Calculated properties

HSE06 with r2SCAN's spin-orbit shift predicts that a vertical In2Se3-oct/platinum dioxide heterostructure of monolayers has a theoretical band gap Eg of PtO2 of 3.429 eV and a theoretical band gap Eg of In2Se3-oct of 1.504 eV.
HSE06 with r2SCAN's spin-orbit shift predicts that a vertical tungsten sulfoselenide/MoSSe heterostructure of monolayers has a theoretical band gap Eg of MoSSe of 1.938 eV and a theoretical band gap Eg of WSeS of 1.904 eV.
HSE06 with r2SCAN's spin-orbit shift gives a vertical hafnium nitride iodide/molybdenum sulfide selenide heterostructure of monolayers a theoretical band gap Eg of MoSeS of 1.938 eV and a theoretical band gap Eg of HfNI of 1.367 eV.
HSE06 with r2SCAN's spin-orbit shift predicts that a vertical hafnium disulfide/zirconium disulfide heterostructure of monolayers has a theoretical band gap Eg of ZrS2 of 1.981 eV and a theoretical band gap Eg of HfS2 of 2.007 eV.
HSE06 with r2SCAN's spin-orbit shift gives a vertical MoSeTe/W0.5Mo0.5S2 heterostructure of monolayers a theoretical band gap Eg of W0.5Mo0.5S2 of 2.051 eV and a theoretical band gap Eg of MoSeTe of 1.592 eV.
HSE06 with r2SCAN's spin-orbit shift gives a vertical WSTe/HfSeS heterostructure of monolayers (remark: unreliable, as it has next to no gap) a theoretical band gap Eg of HfSeS of 1.411 eV and a theoretical band gap Eg of WSTe of 1.649 eV.
HSE06 with r2SCAN's spin-orbit shift gives a vertical PtTeS/WSeTe heterostructure of monolayers (remark: unreliable, as it has next to no gap) a theoretical band gap Eg of WSeTe of 1.493 eV and a theoretical band gap Eg of PtTeS of 1.230 eV.
HSE06 with r2SCAN's spin-orbit shift predicts that a vertical gallium germanium telluride/germanium selenide heterostructure of monolayers has a theoretical band gap Eg of GeSe of 1.819 eV and a theoretical band gap Eg of GaGeTe of 1.585 eV.
HSE06 with r2SCAN's spin-orbit shift predicts that a vertical WTeS/MoSi2N4 heterostructure of monolayers has a theoretical band gap Eg of MoSi2N4 of 2.396 eV and a theoretical band gap Eg of WTeS of 1.649 eV.
HSE06 with r2SCAN's spin-orbit shift predicts that a vertical gallium telluride/zirconium trisulfide heterostructure of monolayers has a theoretical band gap Eg of ZrS3 of 2.013 eV and a theoretical band gap Eg of GaTe of 2.105 eV.
HSE06 with r2SCAN's spin-orbit shift predicts that a vertical MoSTe/PtSeTe heterostructure of monolayers has a theoretical band gap Eg of PtSeTe of 1.131 eV and a theoretical band gap Eg of MoSTe of 1.490 eV.
HSE06 with r2SCAN's spin-orbit shift predicts that a vertical gallium(II) sulfide/SnSb2Te4 heterostructure of monolayers has a theoretical band gap Eg of SnSb2Te4 of 0.585 eV and a theoretical band gap Eg of GaS of 3.297 eV.
HSE06 with r2SCAN's spin-orbit shift predicts that a vertical W0.75Mo0.25Se2/MoSeTe heterostructure of monolayers has a theoretical band gap Eg of MoSeTe of 1.592 eV and a theoretical band gap Eg of W0.75Mo0.25Se2 of 1.741 eV.
HSE06 with r2SCAN's spin-orbit shift gives a vertical platinum ditelluride/palladium diselenide heterostructure of monolayers a theoretical band gap Eg of PdSe2 of 2.252 eV and a theoretical band gap Eg of PtTe2 of 0.646 eV.
HSE06 with r2SCAN's spin-orbit shift predicts that a vertical indium monoselenide/WTeSe heterostructure of monolayers has a theoretical band gap Eg of WTeSe of 1.493 eV and a theoretical band gap Eg of InSe of 2.388 eV.
HSE06 with r2SCAN's spin-orbit shift gives a vertical PtSeS/PtTeS heterostructure of monolayers a theoretical band gap Eg of PtTeS of 1.230 eV and a theoretical band gap Eg of PtSeS of 2.111 eV.
HSE06 with r2SCAN's spin-orbit shift predicts that InSe on HfS2 has a theoretical band gap Eg of HfS2 of 2.007 eV and a theoretical band gap Eg of InSe of 2.388 eV.
HSE06 with r2SCAN's spin-orbit shift predicts that a vertical indium monoselenide/phosphorene heterostructure of monolayers has a theoretical band gap Eg of phosphorene of 1.554 eV and a theoretical band gap Eg of InSe of 2.388 eV.
HSE06 with r2SCAN's spin-orbit shift predicts that a vertical indium monoselenide/tin selenide heterostructure of monolayers has a theoretical band gap Eg of SnSe of 1.510 eV and a theoretical band gap Eg of InSe of 2.388 eV.
HSE06 with r2SCAN's spin-orbit shift gives BiI3 on In2Se3-tet a theoretical band gap Eg of In2Se3-tet of 1.504 eV and a theoretical band gap Eg of BiI3 of 2.164 eV.
HSE06 with r2SCAN's spin-orbit shift gives MoTe2 on MgPSe3 a theoretical band gap Eg of MgPSe3 of 3.039 eV and a theoretical band gap Eg of MoTe2 of 1.367 eV.
HSE06 with r2SCAN's spin-orbit shift gives a vertical PtTeS/WSi2N4 heterostructure of monolayers (remark: unreliable, as it has next to no gap) a theoretical band gap Eg of WSi2N4 of 2.730 eV and a theoretical band gap Eg of PtTeS of 1.230 eV.
HSE06 with r2SCAN's spin-orbit shift gives a vertical W0.75Mo0.25Se2/molybdenum disulfide heterostructure of monolayers a theoretical band gap Eg of MoS2 of 2.074 eV and a theoretical band gap Eg of W0.75Mo0.25Se2 of 1.741 eV.
HSE06 with r2SCAN's spin-orbit shift predicts that a vertical MoSSe/platinum diselenide heterostructure of monolayers has a theoretical band gap Eg of PtSe2 of 1.741 eV and a theoretical band gap Eg of MoSSe of 1.938 eV.
HSE06 with r2SCAN's spin-orbit shift predicts that Sb2Te2Se on PtS2 has a theoretical band gap Eg of PtS2 of 2.621 eV and a theoretical band gap Eg of Sb2Te2Se of 0.762 eV.
HSE06 with r2SCAN's spin-orbit shift gives phosphorene on PbFI a theoretical band gap Eg of PbFI of 2.774 eV and a theoretical band gap Eg of phosphorene of 1.554 eV.
HSE06 with r2SCAN's spin-orbit shift gives a vertical PtTeSe/W0.25Mo0.75Te2 heterostructure of monolayers a theoretical band gap Eg of W0.25Mo0.75Te2 of 1.328 eV and a theoretical band gap Eg of PtTeSe of 1.131 eV.
HSE06 with r2SCAN's spin-orbit shift gives PdS2 on WSSe a theoretical band gap Eg of WSSe of 1.904 eV and a theoretical band gap Eg of PdS2 of 2.214 eV.
HSE06 with r2SCAN's spin-orbit shift predicts that a vertical In2Se3-tet/PtSSe heterostructure of monolayers has a theoretical band gap Eg of PtSSe of 2.111 eV and a theoretical band gap Eg of In2Se3-tet of 1.504 eV.
HSE06 with r2SCAN's spin-orbit shift predicts that a vertical MgPSe3/SiH heterostructure of monolayers has a theoretical band gap Eg of SiH of 2.907 eV and a theoretical band gap Eg of MgPSe3 of 3.039 eV.
HSE06 with r2SCAN's spin-orbit shift predicts that Mo0.5W0.5Te2 on PtTe2 has a theoretical band gap Eg of PtTe2 of 0.646 eV and a theoretical band gap Eg of Mo0.5W0.5Te2 of 1.286 eV.
HSE06 with r2SCAN's spin-orbit shift predicts that a vertical bismuth triiodide/PtSeTe heterostructure of monolayers has a theoretical band gap Eg of PtSeTe of 1.131 eV and a theoretical band gap Eg of BiI3 of 2.164 eV.